Computed values

Within r2SCAN meta-GGA, the orthorhombic CsPSSe<sub>2</sub>(110) surface (space group Immm) (5.7 Å thick film) is found to have a computed E<sub>g</sub> of 1.97 eV. Al incorporated on the Si sublattice (site 1 of 4) in monoclinic C<sub>3</sub>Si<sub>2</sub>Ti (space group Cm) (site fraction 1/16) was studied in r2SCAN+D3(BJ) (remark: doubtful: the cell isn't fully relaxed), where its net spin magnetic moment per cell equals 1 Bohr magnetons and its highest spin magnetic moment among all atomic sites equals 0.314 Bohr magnetons. Within r2SCAN meta-GGA, a (010)-oriented surface of orthorhombic iron iridium boride (FeIrB) (space group Fdd2) (9.7 Å thick film) is found to have a net magnetization of 1.00 μB per atom. Within r2SCAN+D3(BJ)-ATM, the (11-20) surface of Hf3ZrC2Sn2 (space group P3m1) (8.3 Å film) is found to have a computed E<sub>g</sub> of 0.00 eV. Within r2SCAN meta-GGA, tetragonal La<sub>4</sub>Cu<sub>3</sub>Bi<sub>8</sub> intermetallic (space group P-4m2) is found to have a DOS within ~0.4 eV of E<sub>F</sub> of 0.368 states/eV per atom. A nanosheet of monoclinic SeTeZr (space group Cm) (2-layer slab) was studied in DFT-LDA, where its work function Φ equals 5.24 eV. orthorhombic Cd<sub>4</sub>STe<sub>3</sub> (space group Pmn2<sub>1</sub>) was studied in HSE06 hybrid DFT, where its length of lattice vector a equals 9.032 Å, its cell length b equals 7.817 Å and its c-axis lattice parameter equals 7.389 Å. A nanosheet of rhombohedral tin platinum selenide (Sn<sub>2</sub>PtSe<sub>6</sub>) (space group R-3) (1L) was studied in r2SCAN+rVV10 (remark: doubtful: two programs disagree under rev-vdW-DF2), where its electron effective mass equals 0.62 m₀. Within GAM, the monoclinic Br<sub>4</sub>I<sub>2</sub>K<sub>2</sub>Te(001) surface (space group C2/m) (12.9 Å thick film) is found to have a computed lowest direct bandgap of 2.121 eV. Within r2SCAN meta-GGA, a (010)-oriented surface of orthorhombic Ta<sub>3</sub>V<sub>2</sub>Mo<sub>3</sub> intermetallic (space group Immm) (4.5 Å thick film) is found to have a DOS within ~0.2 eV of E<sub>F</sub> of 1.228 states/eV per atom. Within PET-OMat-S (machine-learned potential), Cr incorporated on the In sublattice in chalcopyrite AgInS<sub>2</sub> (site fraction 1/10) is found to have a substitutional energy of 0.82 eV. Within MGGAC, a neutral Mo-on-Se antisite (site 2 of 5) in a sheet of Mo<sub>4</sub>NbSSe<sub>9</sub> (30-atom supercell) is found to have a DOS within ~0.4 eV of E<sub>F</sub> of 0.079 states/eV per atom. orthorhombic strontium calcium magnesium phosphide (SrCaMgP<sub>2</sub>) (space group Cmc2<sub>1</sub>) was studied in r2SCAN+D3(BJ), where its electron effective mass equals 0.36 m₀. monoclinic aluminum gallium selenide (Al<sub>3</sub>GaSe<sub>6</sub>) (space group Cm) was studied in r2SCAN meta-GGA, where its electron effective mass equals 0.42 m₀. Within DFT (PBEsol), a neutral vacancy on the Lu sublattice (site 1 of 2) in rhombohedral lutetium scandium aluminum oxide (Lu<sub>2</sub>ScAlO<sub>6</sub>) (space group R3) (40-atom supercell) is found to have a net spin magnetic moment per cell of 3 Bohr magnetons and a highest spin magnetic moment among all atomic sites of 0.257 Bohr magnetons. Within optB88-vdW, a neutral vacancy on the Se sublattice (site 6 of 8) in trigonal hafnium zirconium titanium selenide (Hf<sub>2</sub>ZrTiSe<sub>8</sub>) (space group P3m1) (relative to the pure elements, supercell of 36 atoms) (remark: doubtful: it includes the strain energy of another functional's geometry) is found to have a ΔE<sub>f</sub> of 3.77 eV. Within HSEsol, Ga6Te5Se (space group Cm) is found to have a computed lowest direct bandgap of 1.487 eV. A sheet of ZrSnS3Se (space group Pmn21) (2 layers) was studied in HISS+SOC (remark: doubtful), where its electron affinity (EA) equals 6.05 eV. Within DFT-LDA, Br incorporated on the As sublattice in chalcopyrite As<sub>2</sub>GeZn (space group I-42d) (site fraction 1/16) (remark: doubtful: it includes the strain energy of another functional's geometry) is found to have a substitutional energy of 0.25 eV. hexagonal N<sub>2</sub>SSnY<sub>4</sub> (space group P-6m2) was studied in r2SCAN+SOC, where its DOS within ~0.4 eV of E<sub>F</sub> equals 0.319 states/eV per atom. Within r2SCAN meta-GGA, the trigonal MgSe<sub>3</sub>TeZn<sub>3</sub>(11-20) surface (space group P3m1) (8.2 Å thick film) is found to have an electron affinity (EA) of 3.35 eV. A (100)-oriented surface of orthorhombic Y<sub>6</sub>In<sub>5</sub>Ga intermetallic (space group Cmmm) (7.8 Å thick film) was studied in HSEsol, where its DOS within ~0.2 eV of E<sub>F</sub> equals 0.840 states/eV per atom. Within r2SCAN+D3(BJ), Se substituting for Br (site 1 of 3) in ZrIBr2 (space group Amm2) (1 in 16) is found to have a length of lattice vector a of 6.342 Å, a cell length b of 12.43 Å, a c-axis lattice parameter of 6.912 Å, a mean distance between the dopant and its 2 nearest neighbours of 2.565 Å and an atomic volume change ΔΩ/Ω<sub>0</sub> of -1.109 %. Within r2SCAN+SOC, monoclinic As<sub>2</sub>Hf<sub>6</sub>N<sub>10</sub>Sc<sub>9</sub> (space group Cm) (near pair) (remark: doubtful: it includes the strain energy of another functional's geometry) is found to have a pair binding energy (negative = bound) of -1.418 eV.